First-principles data

Q: What does HSE06 on r2SCAN geometries give for a Ga atom (bonded to 5 O; 3.71 Å from the defect) at an O vacancy (charge +2; the missing O was bonded to 1 Ga and 3 Zn; nearest metals Ga at 2.3 Å, Zn at 2.6 Å, Zn at 3.1 Å, Zn at 3.5 Å and Ga at 3.6 Å) in low-density a-InGaZnO4 (ρ = 5.53 g/cm³) (remark: such values missed their lab check; a learned potential made the glass)?
A: The ⁷¹Ga quadrupole coupling C_Q (eQV_zz/h) is -11.6 MHz.